Calculated properties

Calculations on In at the Σ5 (210)[001] symmetric tilt grain boundary in fcc Cu (one solute atom per 0.86 nm²) with RPBE (remark: only its sign in r2SCAN was checked against measurements) yield a Rice-Wang change in work of separation per solute atom, solute at its most stable site on either fracture surface (negative if embrittling) of -0.40 eV.